- Hf7ZrN8 [P-1, #2], oxygen-for-nitrogen substitution (site 3 of 4), 1 of 16 replaced: r²SCAN DOS within ~0.4 eV of EF 0.298 states/eV per atom
- Zn2InAl2, (100)-oriented film, ~10 Å thick, indexed on the ordered crystal's axes, outermost In replaced by Tl: HSE calculated VBM–CBM gap 0.00 eV
- MoPt3Ni3(0001) surface [P6_3/m, #176], 8.6-Å-thick slab: HSE (remark: doubtful: it includes the strain energy of another functional's geometry) surface energy σ 1.94 J/m^2
- Ga2AlNAs2(010) surface [Cm, #8], 7.5-Å-thick slab: vdW-DF conduction band minimum below the vacuum level 3.80 eV
- Li2BaP2 [Fmmm, #69]: r²SCANh cell volume per atom 19.9 Å3/atom
- Ba3P2O8 [R-3m], Sc substituting for Ba (6-fold site), 16.7% Sc: r²SCAN+D3(BJ)-ATM total magnetic moment per cell 1 μB
- PdCu4Zn5, (110)-oriented film, ~8 Å thick, outermost Zn replaced by Al: r²SCAN (remark: doubtful) DOS within ~0.2 eV of EF 0.265 states/eV per atom
- HfZrCS [P-6m2], N substituting for C, 1 in 8: SOGGA DOS within ~0.4 eV of EF 0.246 states/eV per atom
- Ti2Al3, (100)-oriented film, thickness ≈ 8 Å, indexed as {110} in the underlying cubic cell, Ge substituted for the outermost Al: LDA DOS within ~0.2 eV of EF 0.810 states/eV per atom
- Sc2ZrN2 [R-3m, #166]: PET-OMat-S (machine-learned potential) lowest zone-center optical phonon frequency (negative if imaginary) 145.3 cm⁻¹
- Ru2Ni3Si5 [Cmmm, #65]: HSE calculated VBM–CBM gap 0.00 eV
- AgSn2Bi [P2_1/m, #11]: PET-OMAD-S (machine-learned potential) Hill-averaged shear modulus GH 7.28 GPa, Young's modulus (Voigt–Reuss–Hill average) 20.97 GPa, VRH Poisson's ratio 0.441, longitudinal sound velocity vl (polycrystalline) 2.741 km/s, vt (polycrystal) 0.888 km/s, θD from the mean sound velocity 103.0 K
- ZrSnTe4 [P2/m, #10]: LDA cell volume per atom 30.3 Å3/atom
- Mn3Fe4 [R3], Cu substituting for Fe (site 2 of 2), 1 in 20: r²SCAN (remark: doubtful) lattice constant a 11.07 Å, c-axis lattice parameter 2.549 Å, average distance from the dopant site to its 8 nearest neighbors 2.575 Å, volume change per atom 15.03 %
- Ta6Al7 [R-3m], (10-11) surface, 4.4 Å film: GGA-PBEsol surface energy σ 2.23 J/m^2
- TaWN2(010) surface [Cmc2_1, #36], 8.7-Å-thick slab: r²SCAN+D3(BJ) surface energy σ 2.88 J/m^2
- Y3N2(11-20) surface [R-3m, #166], 6.9-Å-thick slab: r²SCAN ⟨dNN⟩ 2.234 Å, z_max − z_min of the slab's atomic positions 5.368 Å, smallest interatomic separation 2.161 Å
- Y2RuNi [P4/mmm, #123], tantalum-for-yttrium substitution, 1 of 16 replaced: LDA DOS within ~0.4 eV of EF 0.524 states/eV per atom
- Hf2TiS4Se2, sheet: r²SCAN conduction band minimum below the vacuum level 5.49 eV
- MgV2O2F8, freestanding sheet: r²SCAN+D3(BJ)-ATM conduction band minimum below the vacuum level 6.40 eV
- NaHgPS4 [I-4, #82]: PET-OMat-S (machine-learned potential) (remark: doubtful: the cell is unstable against strain in DFT) elastic constant C11 31.58 GPa, elastic constant C12 17.41 GPa, elastic constant C13 20.18 GPa, elastic constant C33 24.63 GPa, elastic constant C44 -0.96 GPa
- GaTeSiAs [P3m1]: SevenNet-0+D3(BJ) (machine-learned potential) (remark: doubtful: it relaxed to a cell whose proportions differ from the given one's by over 8%) K0 33 GPa
- V4AgTe8(001) surface [F-43m, #216], 10.9-Å-thick slab: HSE calculated VBM–CBM gap 0.00 eV
- InSbGeTe4, freestanding sheet: GGA-PBEsol (remark: doubtful) valence band maximum below the vacuum level 4.75 eV